Calculated properties

Crystal, Symmetry, System, Functional, Result
(110)-oriented GaZnIr2 surface, #123, 10.6 Å thin film, DFT (r2SCAN), surface energy σ 1.98 J/m2
Al2Ru, #139, "Pd_Al, 5.56% Pd doping", DFT (r2SCAN), "a 3.085 Å; unit cell dimension c 8.718 Å; ⟨d_NN⟩ (dopant site, 14-fold coordination) 2.825 Å; volume change per atom 0.879 %"
beta-germanium nitride, #176, "Mn_Ge, substitution level 1/18", DFT (PBEsol), substitution energy 1.30 eV
(100)-oriented CsO2Cl surface, #63, 16.2 Å thin film, DFT (r2SCAN), calculated minimum direct band gap 2.867 eV
(11-20)-oriented TiWSiC3 surface, #156, 7.9 Å thin film, r2SCAN+SOC, electronic density of states near the Fermi level (within about 0.2 eV) 0.293 states/eV per atom
NbTi, #221, -, BLYP, calculated electronic band gap 0.00 eV
ZnLaCd4, #51, -, DFT (PBEsol), average volume per atom 22.3 Å^3/atom
ZrThN2I2, #99, -, TASK, direction-averaged hole mass m_h (harmonic mean) 0.580 m₀